Computed values

When the etch step (*Si)2(*SiCl)SiCl + ClF3(g) → (*Si)2SiClF + *SiCl(ClF2) (ClF3 breaking the Si-Si dimer bond) on (2×1) Si(100) with one chlorine atom chemisorbed on each atom of the surface dimers (cell area 1.18 nm²) is calculated with r2SCAN+rVV10, the newly formed Si–F bond distance in the product state is 1.65 Å and the newly formed Si–Cl bond distance in the product state is 2.30 Å.
We ran r2SCAN+rVV10 on the etch step (*O)2SiF2 + ClF3(g) → (*O)SiF3 + *OClF2 (ClF3 breaking the Si-O back bond; once the site has reacted with 1 HF) on a-SiO2 surface at a coverage of 4.1 F nm⁻² (site: Si, initial bonds: F 1.56 Å, F 1.57 Å, O 1.60 Å, O 1.60 Å, bond broken: 1.60 Å, cell area: 1.45 nm²) (remark: one patch of a glass that a learned potential made; one site of one small amorphous model; the surface is metastable, as it has a lower form) and found that its newly formed Si–F bond distance in the product state is 1.57 Å and its newly formed O–Cl bond distance in the product state is 1.80 Å.
When the etch step (*N)2(*NH)SiH + HF(g) + NH3(g) → (*N)2SiHF···*NH2 + NH3(g) (HF adding across the Si-N back bond (to *NH), with NH3 as the proton's relay) on (0001) β-Si3N4 bearing 6.0 Si-H bonds and 6.0 NH groups per nm² (cell area 1.50 nm²) is calculated with r2SCAN+rVV10, the newly formed Si–F bond distance in the product state is 1.68 Å and the newly formed N–H bond distance in the product state is 1.02 Å.